VMnN2Br2 (No. 187), +0.75% biaxial strain in the (0001) plane
functional: rev-vdW-DF2
N(E) within ~0.2 eV of EF: 0.485 states/eV per atom
spin polarization near EF: 31.03 %
maximum local spin moment: 4.207 μ_B
strain energy: 1.222 meV/atom
mean in-plane stress σ∥ (positive = tensile): 1.435 GPa

RhCu (Cmmm)
functional: DFT (PBEsol)
N(E) within ~0.2 eV of EF: 1.265 states/eV per atom
average vF: 3.469 10⁵ m/s

LiAsSe2 (No. 123)
functional: r2SCAN meta-GGA
remark: doubtful
N(E) within ~0.2 eV of EF: 0.151 states/eV per atom
average vF: 3.700 10⁵ m/s

NbBiPb2O6 (No. 123), on the lattice of Ba2BiNbO6
functional: DFT (PBEsol)
N(E) within ~0.2 eV of EF: 0.189 states/eV per atom

WZrC2 (No. 25), -2% uniaxial strain along [001]
functional: DFT (PBE)
N(E) within ~0.2 eV of EF: 0.748 states/eV per atom
average vF: 2.955 10⁵ m/s
strain energy: 5.769 meV/atom
stress along the uniaxial loading direction (positive for tension): -7.764 GPa

orthorhombic platinum monogermanide
functional: r2SCAN meta-GGA
N(E) within ~0.2 eV of EF: 0.226 states/eV per atom

Ni3CoGe2Si2 (No. 6), +4.5% biaxial strain in the (001) plane
functional: PBE+rVV10L
N(E) within ~0.2 eV of EF: 0.351 states/eV per atom

Mo4Ti (No. 166), at 6 GPa
functional: DFT (PBEsol)
N(E) within ~0.2 eV of EF: 0.886 states/eV per atom